Simulation summary

* monoclinic Pt2Ni3 (001) surface (C2/m), 12.6 Å film: PBE specific surface energy 2.08 J/m2
* trigonal SnPbGe2 (11-20) surface (P3m1), 4.5 Å film: PBE+D3 specific surface energy 0.58 J/m2
* orthorhombic hafnium orthosilicate (010) surface (Cmmm), 9.8 Å film: BLYP (remark: doubtful: it includes the strain energy of another functional's geometry) specific surface energy 1.21 J/m2
* tetragonal ScInN2 (110) surface (P4/mmm), 9.1 Å film: CHGNet 0.3.0 (machine-learned potential) specific surface energy 0.28 J/m2
* HgZnSSe (P3m1), (11-20) surface, 10.1 Å film: rSCAN (remark: doubtful: it includes the strain energy of another functional's geometry) specific surface energy 0.20 J/m2
* monoclinic yttrium niobate (001) surface (P21), 10.6 Å film: MACE-MPA-0+D3(BJ) (machine-learned potential) specific surface energy 2.17 J/m2
* α-quartz SiO2 (P3221), (0001) surface, 9.1 Å film: PBEsol specific surface energy 2.34 J/m2 [experiment: SiO2 (quartz, P3121): mean surface energy 0.78 J/m² (powder)]
* orthorhombic InGa2P3 (010) surface (Imm2), 17.7 Å film: optB88-vdW (remark: doubtful: it includes the strain energy of another functional's geometry) specific surface energy 0.90 J/m2
* tetragonal CaLaAlO4 (100) surface (I4mm), 9.3 Å film: PBEsol specific surface energy 1.36 J/m2
* monoclinic Na5Cl3I2 (100) surface (C2/m), 12.3 Å film: PET-OMat-S (machine-learned potential) specific surface energy 0.22 J/m2
* CaCd2C3N6 (C2/m), (010) surface, 5.3 Å film: SCAN (remark: doubtful: it includes the strain energy of another functional's geometry) specific surface energy 0.58 J/m2
* rhombohedral Ga5P4As (11-20) surface (R3m), 5.8 Å film: r²SCAN (remark: doubtful: it includes the strain energy of another functional's geometry) specific surface energy 0.91 J/m2
* HfSi4C5 (I-4), (100) surface, 3.5 Å film: r²SCAN specific surface energy 2.80 J/m2
* monoclinic MgAg2 (110) surface (C2/m), 11.9 Å film: PBE specific surface energy 0.87 J/m2
* rhombohedral ZnInAlS4 (11-20) surface (R3m), 9.9 Å film: PBE specific surface energy 0.35 J/m2
* RuTeSe (Pmn21), (010) surface, 6.2 Å film: PBE (remark: doubtful: it includes the strain energy of another functional's geometry) specific surface energy 0.92 J/m2
* tetragonal Cd2ZnTe3 (100) surface (I-4m2), 4.6 Å film: PET-MAD-S 1.6 (machine-learned potential) specific surface energy 0.25 J/m2
* tetragonal Ga3P2As (100) surface (I-4m2), 3.9 Å film: SCAN (remark: doubtful: it includes the strain energy of another functional's geometry) specific surface energy 0.66 J/m2
* cubic tin(II) fluoride (111) surface (Fm-3m), 10.0 Å film: LAK (remark: doubtful: it includes the strain energy of another functional's geometry) specific surface energy 0.15 J/m2
* Ni2AsBi (P-6m2), (11-20) surface, 5.7 Å film: PBE specific surface energy 0.82 J/m2
* rocksalt hafnium monocarbide (001) surface (Fm-3m), 11.6 Å film: PBE specific surface energy 1.73 J/m2 [experiment: HfC (phase not stated): mean surface energy 1.825 J/m² (1773 K, multiphase equilibrium)]
* trigonal Ti2NbN3 (10-10) surface (P-3m1), 7.8 Å film: MACE-MPA-0 (machine-learned potential) specific surface energy 2.44 J/m2
* rock-salt ScN (Fm-3m), (001) surface, 11.3 Å film: PET-OMat-S (machine-learned potential) specific surface energy 1.17 J/m2
* rhombohedral NbSiC2 (11-20) surface (R3m), 9.6 Å film: PBE (remark: doubtful: it includes the strain energy of another functional's geometry) specific surface energy 1.67 J/m2